Computed values

dysprosium oxide (Dy₂O₃) (No. 62) / r²SCAN / mass per unit volume: 9.76 g/cc / energy above the lowest-energy combination of other phases: 86 meV/atom; vs measured: Dy2O3 (Ia-3): density 8.16 g/cm³
LiY₉W₄O₂₄(010) (No. 2) / r²SCAN (remark: perhaps lowered by a distortion) / surface formation energy: 1.3 J/m2
low-temperature monoclinic barium bismuthate (No. 14) / r2SCAN+U / formation energy from the elements: -2.1 eV per atom
Re₃Co (No. 59) / r²SCAN (remark: the magnetic order is undecided) / maximum local moment m_max: 0.70 Bohr magnetons / saturation magnetization: 0.11 T / abs(P(EF)): 31 % / energy of the lowest non-ferromagnetic order relative to the ferromagnetic state: 0.0 meV per magnetic atom
Zn₃SnMo₄O₁₆ (No. 8) / r²SCAN / atomic volume: 14 Å³/atom
Ca5Te4S (R-3m), neutral S vacancy, S-rich / r2SCAN+rVV10 / energy of formation: 5.3 eV
ScSF (P42/mmc) / r²SCAN / atomic volume: 18 Å³/atom
α-lithium aluminate(101̄7) (No. 166) / GGA-PBEsol / surface formation energy: 1.2 J/m2
TbY₂Ni₆B₆C₃(116) (No. 139), NM calculation / r²SCAN / surface formation energy: 1.7 J/m2
Fe₂HfAl (No. 225) / r²SCAN / formation energy from the elements: -0.2 eV per atom
TiNiAl₅ (No. 123) / r²SCAN / mass per unit volume: 3.77 g/cc / energy above the lowest-energy combination of other phases: 34 meV/atom / cohesive energy: 4.35 eV per atom / density of states at the Fermi level: 0.42 per eV per atom
Fe14Ru4IrGa4Te4 (P4/mmm) / r²SCAN / formation energy from the elements: 0.0 eV per atom
CoScCrO₄ (No. 74) / r²SCAN / maximum local moment m_max: 2.42 Bohr magnetons / saturation magnetization: 0.00 T / energy of the lowest non-ferromagnetic order relative to the ferromagnetic state: -65 meV per magnetic atom
fluorite-type PtGa₂ / r²SCAN / mass per unit volume: 10.63 g/cc / cohesive energy: 4.42 eV per atom / density of states at the Fermi level: 0.356 per eV per atom
K₂ZnZrSe₄ (No. 70) / r2SCAN+rVV10 / atomic volume: 30 Å³/atom
Ti15Sn4MoO40 (P1) / r2SCANh / atomic volume: 11 Å³/atom
Al₂SeO₆ (No. 136) / HSE / atomic volume: 9 Å³/atom
SnGeO2F4 (P21/c), (010) surface / band alignment in G0W0 (on r2SCAN's bands) / quasiparticle ionisation energy (IE) from G_0W_0: 11.85 eV / one-shot GW electron affinity at the most stable facet: 6.77 eV
D019 WIr₃ / r2SCAN+rVV10 / bulk modulus: 393 GPa
Rb₃GdHf₂O₄N₂ (No. 12) / r²SCAN / rigidity modulus: 59 GPa / E: 147 GPa
Ni7Si (Fm-3m), (331) surface / r²SCAN / surface formation energy: 2.4 J/m2
gamma-tin nitride / GGA-PBEsol / rigidity modulus: 99 GPa / E: 249 GPa; vs measured: shear modulus 64 GPa (γ, spinel, nanoindentation)
Sc₂ReSi₂ (No. 12) / r²SCAN / formation energy from the elements: -0.7 eV per atom
LiCd₂Al₅Te₁₀ (No. 1) / HSE / calculated E_gap with SO coupling: 2.39 eV